Computed values

* PdCd in P4/mmm: r2SCAN, harmonic r2SCAN frequency of the lowest optical mode at Γ (negative values denote imaginary frequencies) 142 cm⁻¹, max. phonon frequency at q = 0 (r2SCAN, without NAC) 176 cm⁻¹, r2SCAN frequency of the softest cell-doubling mode (imaginary shown as negative) 46 cm⁻¹, largest imaginary phonon frequency (r2SCAN, given as negative, 0 if none) 0 cm⁻¹, maximum phonon frequency (r2SCAN) 186 cm⁻¹, r²SCAN mean phonon frequency 119 cm⁻¹
* WB in Pnma: r2SCAN, harmonic r2SCAN frequency of the lowest optical mode at Γ (negative values denote imaginary frequencies) 95 cm⁻¹, max. phonon frequency at q = 0 (r2SCAN, without NAC) 695 cm⁻¹, r2SCAN frequency of the softest cell-doubling mode (imaginary shown as negative) 37 cm⁻¹, largest imaginary phonon frequency (r2SCAN, given as negative, 0 if none) 0 cm⁻¹, maximum phonon frequency (r2SCAN) 710 cm⁻¹, r²SCAN mean phonon frequency 363 cm⁻¹
* NiAs-type ScTe: r2SCAN, harmonic r2SCAN frequency of the lowest optical mode at Γ (negative values denote imaginary frequencies) 119 cm⁻¹, max. phonon frequency at q = 0 (r2SCAN, without NAC) 211 cm⁻¹, r2SCAN frequency of the softest cell-doubling mode (imaginary shown as negative) 53 cm⁻¹, largest imaginary phonon frequency (r2SCAN, given as negative, 0 if none) 0 cm⁻¹, maximum phonon frequency (r2SCAN) 216 cm⁻¹, r²SCAN mean phonon frequency 142 cm⁻¹
* Li2SnF6 in P-31m, element: Sn: r2SCAN, harmonic r2SCAN frequency of the lowest optical mode at Γ (negative values denote imaginary frequencies) 175 cm⁻¹, max. phonon frequency at q = 0 (r2SCAN, without NAC) 572 cm⁻¹, r2SCAN frequency of the softest cell-doubling mode (imaginary shown as negative) 90 cm⁻¹, largest imaginary phonon frequency (r2SCAN, given as negative, 0 if none) 0 cm⁻¹, maximum phonon frequency (r2SCAN) 630 cm⁻¹, r²SCAN mean phonon frequency 311 cm⁻¹
* CaScO(BO3) in Pnma: r2SCAN, harmonic r2SCAN frequency of the lowest optical mode at Γ (negative values denote imaginary frequencies) 85 cm⁻¹, max. phonon frequency at q = 0 (r2SCAN, without NAC) 1363 cm⁻¹, lowest r2SCAN frequency of phonon modes that double the primitive cell (negative if imaginary) 52 cm⁻¹, largest imaginary phonon frequency (r2SCAN, given as negative, 0 if none) 0 cm⁻¹, maximum phonon frequency (r2SCAN) 1373 cm⁻¹, r²SCAN mean phonon frequency 469 cm⁻¹
* TaB in I4_1/amd: r2SCAN, harmonic r2SCAN frequency of the lowest optical mode at Γ (negative values denote imaginary frequencies) 124 cm⁻¹, max. phonon frequency at q = 0 (r2SCAN, without NAC) 602 cm⁻¹, r2SCAN frequency of the softest cell-doubling mode (imaginary shown as negative) 67 cm⁻¹, largest imaginary phonon frequency (r2SCAN, given as negative, 0 if none) 0 cm⁻¹, maximum phonon frequency (r2SCAN) 680 cm⁻¹, r²SCAN mean phonon frequency 370 cm⁻¹
* ZnAlON in R3m: r2SCAN, harmonic r2SCAN frequency of the lowest optical mode at Γ (negative values denote imaginary frequencies) 150 cm⁻¹, max. phonon frequency at q = 0 (r2SCAN, without NAC) 680 cm⁻¹, r2SCAN frequency of the softest cell-doubling mode (imaginary shown as negative) 86 cm⁻¹, largest imaginary phonon frequency (r2SCAN, given as negative, 0 if none) 0 cm⁻¹, maximum phonon frequency (r2SCAN) 828 cm⁻¹, r²SCAN mean phonon frequency 429 cm⁻¹
* ZnGaGeN3 in P2_1: r2SCAN, harmonic r2SCAN frequency of the lowest optical mode at Γ (negative values denote imaginary frequencies) 122 cm⁻¹, max. phonon frequency at q = 0 (r2SCAN, without NAC) 775 cm⁻¹, r2SCAN frequency of the softest cell-doubling mode (imaginary shown as negative) 75 cm⁻¹, largest imaginary phonon frequency (r2SCAN, given as negative, 0 if none) 0 cm⁻¹, maximum phonon frequency (r2SCAN) 799 cm⁻¹, r²SCAN mean phonon frequency 417 cm⁻¹
* HfTi2B6 in R-3m, element: Hf: r2SCAN+rVV10, harmonic r2SCAN frequency of the lowest optical mode at Γ (negative values denote imaginary frequencies) 244 cm⁻¹, max. phonon frequency at q = 0 (r2SCAN, without NAC) 886 cm⁻¹, r2SCAN frequency of the softest cell-doubling mode (imaginary shown as negative) 155 cm⁻¹, largest imaginary phonon frequency (r2SCAN, given as negative, 0 if none) 0 cm⁻¹, maximum phonon frequency (r2SCAN) 900 cm⁻¹, r²SCAN mean phonon frequency 529 cm⁻¹
* Ag3VSe4 in P-43m, element: Ag: r2SCAN+rVV10, harmonic r2SCAN frequency of the lowest optical mode at Γ (negative values denote imaginary frequencies) 29 cm⁻¹, max. phonon frequency at q = 0 (r2SCAN, without NAC) 306 cm⁻¹, r2SCAN frequency of the softest cell-doubling mode (imaginary shown as negative) 12 cm⁻¹, largest imaginary phonon frequency (r2SCAN, given as negative, 0 if none) 0 cm⁻¹, maximum phonon frequency (r2SCAN) 318 cm⁻¹, r²SCAN mean phonon frequency 146 cm⁻¹
* MgBe2S3 in Imm2: r2SCAN, harmonic r2SCAN frequency of the lowest optical mode at Γ (negative values denote imaginary frequencies) 141 cm⁻¹, max. phonon frequency at q = 0 (r2SCAN, without NAC) 561 cm⁻¹, r2SCAN frequency of the softest cell-doubling mode (imaginary shown as negative) 97 cm⁻¹, largest imaginary phonon frequency (r2SCAN, given as negative, 0 if none) 0 cm⁻¹, maximum phonon frequency (r2SCAN) 623 cm⁻¹, r²SCAN mean phonon frequency 341 cm⁻¹
* TiGe in Pnma: r2SCAN, harmonic r2SCAN frequency of the lowest optical mode at Γ (negative values denote imaginary frequencies) 107 cm⁻¹, max. phonon frequency at q = 0 (r2SCAN, without NAC) 303 cm⁻¹, r2SCAN frequency of the softest cell-doubling mode (imaginary shown as negative) 76 cm⁻¹, largest imaginary phonon frequency (r2SCAN, given as negative, 0 if none) 0 cm⁻¹, maximum phonon frequency (r2SCAN) 307 cm⁻¹, r²SCAN mean phonon frequency 210 cm⁻¹